First-principles data

Cl₄CsMnTl in P2₁/m, no. 11 by HSE06 -> computed minimum direct energy gap 4.70 eV, computed band-gap energy (incl. SOC) 4.26 eV
AlF₆H₆KO₂ in Pa3̄, no. 205 by HSE06 -> computed minimum direct energy gap 9.37 eV, computed band-gap energy (incl. SOC) 9.33 eV